crystal & system & functional & remark & ⟨d_bond⟩ in cation layer 1 from the higher-E_vac face [Å] & ⟨d_bond⟩ in cation layer 2 from the higher-E_vac face [Å] & ⟨d_bond⟩ in cation layer 3 from the higher-E_vac face [Å] & ⟨d_bond⟩ in cation layer 4 from the higher-E_vac face [Å] & ⟨d_bond⟩ in cation layer 5 from the higher-E_vac face [Å] & ⟨d_bond⟩ in cation layer 6 from the higher-E_vac face [Å] \\
\hline
unsupported (101) nanosheet comprising 7 cationic layers of orthorhombic Pbcn-HfO2 & indices based on a 4.9 × 5.7 × 5.2 Å unit cell, bare surfaces & r2SCAN+rVV10 & not checked against measurements & 2.069 & 2.091 & 2.073 & 2.079 & 2.075 & 2.089 \\